First-principles data

formula	space group	case	expt.	functional	result
Ba₂AuN	R-3m, rhombohedral	start: r²SCAN	-	GW (G0W0 from r2SCAN)	calculated E_gap 0.95 eV
CuCo(TeO₃)₂	P2₁/c, monoclinic	-	-	HSE06 hybrid DFT	calculated smallest direct gap 2.98 eV
Sc₃SeI₇	P3m1, trigonal	-	-	HSE06 hybrid DFT	calculated E_gap 2.65 eV
SrPd₅Sb₃	Cmcm, orthorhombic	-	-	r2SCAN meta-GGA	volume per atom 21.3 Å3/atom
K3BiF6	R3	-	-	HSE06 hybrid DFT	magnetic moment 0.00 Bohr magnetons per atom
CsB₂AsO₆	Ima2, orthorhombic	-	-	r2SCAN+rVV10	crystal density 4.56 g/cm3; energy relative to competing phases 106 meV/atom; cohesive energy Ec 5.43 eV per atom
AgSbSe2	R-3m	-	AgSbSe2 (Fm-3m): band gap = 0.58 eV (298 K)	HSE06 hybrid DFT	calculated E_gap 0.25 eV
Na2La2Ti3O10	I4/mmm	-	-	r2SCAN meta-GGA	crystal density 4.94 g/cm3; energy relative to competing phases 3 meV/atom; cohesive energy Ec 6.38 eV per atom